Computed values

r²SCAN gives CaBi(AsO4)2 [I-4, no. 82] a Bi 6s orbital occupancy per atom of 1.7, a DOS-weighted average of E − EF over occupied Bi 6s states of -8.39 eV, a Bi 6p orbital occupancy per atom of 1.2, a DOS-weighted average of E − EF over occupied Bi 6p states of -4.51 eV, an As 4s orbital occupancy per atom of 0.5 and a DOS-weighted average of E − EF over occupied As 4s states of -8.50 eV. r²SCAN predicts that Mg7Ag2Zn2 [Imm2, no. 44] has a single-crystal elastic constant C11 of 75.9 GPa, a single-crystal elastic constant C12 of 40.2 GPa, a single-crystal elastic constant C13 of 27.1 GPa, a single-crystal elastic constant C22 of 71.3 GPa, a single-crystal elastic constant C23 of 48.9 GPa and a single-crystal elastic constant C33 of 89.9 GPa. r2SCAN+rVV10 predicts that Sn2SbCl7 [C2/c, no. 15] has a hull distance of 64 meV/atom, an energy of cohesion of 3.00 eV atom⁻¹, a calculated density of 3.48 g/cm^3 and a ΔEf with SOC of -1.098 eV atom⁻¹. r²SCAN gives Sr2Y3Sn4 [P21/c] an Y 4d orbital occupancy per atom of 2.0, a DOS-weighted average of E − EF over occupied Y 4d states of -2.06 eV, a Sn 5s orbital occupancy per atom of 1.5, a DOS-weighted average of E − EF over occupied Sn 5s states of -7.44 eV, a Sn 5p orbital occupancy per atom of 3.4 and a DOS-weighted average of E − EF over occupied Sn 5p states of -2.04 eV. r²SCAN gives Fe2IrPt [I4/mmm, no. 139] a d ln M/d ln V of 0.54 and a bulk modulus of 233 GPa. r²SCAN gives Sc4Pd2Cu3 [C2/m] a main component Vzz of the EFG tensor at Pd of -7.24 ×10²¹ V/m², an asymmetry parameter of the electric field gradient at Pd of 0.29, an absolute value of the nuclear quadrupole coupling constant of palladium of 115 MHz and a highest zero-field quadrupole resonance frequency of the Pd nuclei of 34.1 MHz. r2SCAN+rVV10 predicts that Ba3ZnIn [Cmcm, no. 63] has a Fermi-level DOS projected onto Ba 5d orbitals (per eV per Ba atom) of 0.60, a Fermi-level DOS projected onto Zn 3d orbitals (per eV per Zn atom) of 0.005, a Fermi-level DOS projected onto In 5s orbitals (per eV per In atom) of 0.020 and a Fermi-level DOS projected onto In 5p orbitals (per eV per In atom) of 0.71. r²SCAN predicts that Ir2AuSn4 [R-3m, no. 166] has a single-crystal elastic constant C11 of 168 GPa, a single-crystal elastic constant C12 of 106 GPa, a single-crystal elastic constant C13 of 79.8 GPa, a single-crystal elastic constant C33 of 229 GPa, a single-crystal elastic constant C44 of 37.1 GPa and a single-crystal elastic constant C14 of -3.1 GPa. HSE gives Y6TeS12 [R-3, no. 148] a calculated direct band gap of 0.18 eV, a calculated band-gap energy (incl. SOC) of 0.16 eV and a calculated smallest same-k valence-to-conduction gap with SOC of 0.16 eV. r2SCAN+U predicts that alpha-iron(III) oxide [R-3c, no. 167] has a bulk modulus divided by modulus of rigidity of 2.32, a speed of longitudinal sound waves of 8.05 km s⁻¹, a S-wave velocity VS of 4.21 km s⁻¹, a Debye sound velocity vD of 4.71 km s⁻¹, a θD of 648 K and a κph,min of 2.0 W/(m K). Experimentally, it has a longitudinal speed of sound of 7.91 km/s (298 K), a transverse speed of sound of 4.16 km/s (isotropic average) and a Debye temperature of 660 K (calorimetric, low-temperature limit). r²SCAN predicts that Ca6IrZn2 [P21/c, no. 14] has a ρλ product along the least favorable axis of 42.9 ×10⁻¹⁶ Ω m². r²SCAN gives Y3Ir2In3 [P-62m, no. 189] a formation energy per atom of -0.74 eV atom⁻¹.